r2SCAN+U predicts that Cs₃Co₂O₅ [C2/m, #12] has a V/N of 20.3 Å^3/atom.

r2SCAN meta-GGA predicts that MgHfF₆ [P4₂/m, #84] has a V/N of 10.9 Å^3/atom.